[r²SCAN] GaAl2N3 (Cm), at T = 600 K: κL along a = 43 W/(m K), lattice thermal conductivity along the b axis = 63 W/(m K), c-axis phonon thermal conductivity kph = 46 W/(m K)
[r2SCAN+U] SnVO4 (Cmmm), at T = 300 K: κL along a = 22 W/(m K), lattice thermal conductivity along the b axis = 16 W/(m K), c-axis phonon thermal conductivity kph = 28 W/(m K)
[r²SCAN] BaSi(PO4)2 (C2/m), at 300 K: lattice thermal conductivity = 5.2 W/(m K), phonon thermal conductivity of the isotopically pure crystal = 5.2 W/(m K), lattice thermal conductivity including grain-boundary scattering (100 nm grains) = 4.3 W/(m K), lattice heat diffusivity = 2.5 mm²/s, CV = 2.06 MJ/(m³ K), Cv-weighted anharmonic phonon linewidth as % of frequency = 1.7
[r2SCAN+U] MnTaO4 (P-1), at T = 600 K: κL along a = 4.2 W/(m K), lattice thermal conductivity along the b axis = 5.0 W/(m K), c-axis phonon thermal conductivity kph = 3.3 W/(m K)
[r²SCAN] orthorhombic ruthenium ditelluride, at T = 300 K: κL along a = 22 W/(m K), lattice thermal conductivity along the b axis = 21 W/(m K), c-axis phonon thermal conductivity kph = 26 W/(m K)
[r²SCAN] zinc blende beryllium telluride, at T = 300 K: lattice thermal conductivity = 78 W/(m K), phonon thermal conductivity of the isotopically pure crystal = 150 W/(m K), lattice thermal conductivity including grain-boundary scattering (100 nm grains) = 27 W/(m K), lattice heat diffusivity = 51 mm²/s, CV = 1.52 MJ/(m³ K), Cv-weighted anharmonic phonon linewidth as % of frequency = 0.23
[r2SCAN+rVV10] Ni2WSe4 (I-42m), at T = 600 K: κL along a = 2.2 W/(m K), lattice thermal conductivity along the b axis = 2.2 W/(m K), c-axis phonon thermal conductivity kph = 0.48 W/(m K)
[r2SCAN+rVV10] MgSiS3 (P2_1/m), at T = 300 K: κL along a = 4.5 W/(m K), lattice thermal conductivity along the b axis = 12 W/(m K), c-axis phonon thermal conductivity kph = 1.1 W/(m K)
[r²SCAN] Ba2ZnSc(BO3)3 (P-1), at T = 600 K: κL along a = 1.2 W/(m K), lattice thermal conductivity along the b axis = 1.4 W/(m K), c-axis phonon thermal conductivity kph = 1.5 W/(m K)
[r2SCAN+rVV10] AgCdInSe3 (Cm), at T = 300 K: lattice thermal conductivity = 0.80 W/(m K), phonon thermal conductivity of the isotopically pure crystal = 0.80 W/(m K), lattice thermal conductivity including grain-boundary scattering (100 nm grains) = 0.67 W/(m K), lattice heat diffusivity = 0.56 mm²/s, CV = 1.43 MJ/(m³ K), Cv-weighted anharmonic phonon linewidth as % of frequency = 5.3
[r²SCAN] GaGeO3 (P-31m), at T = 300 K: lattice thermal conductivity = 27 W/(m K), phonon thermal conductivity of the isotopically pure crystal = 27 W/(m K), lattice thermal conductivity including grain-boundary scattering (100 nm grains) = 11 W/(m K), lattice heat diffusivity = 11 mm²/s, CV = 2.44 MJ/(m³ K), Cv-weighted anharmonic phonon linewidth as % of frequency = 1.3
[r²SCAN] Cu2AlBS4 (I-4), at 300 K: lattice thermal conductivity = 7.1 W/(m K), phonon thermal conductivity of the isotopically pure crystal = 7.2 W/(m K), lattice thermal conductivity including grain-boundary scattering (100 nm grains) = 2.8 W/(m K), lattice heat diffusivity = 3.4 mm²/s, CV = 2.11 MJ/(m³ K), Cv-weighted anharmonic phonon linewidth as % of frequency = 2.0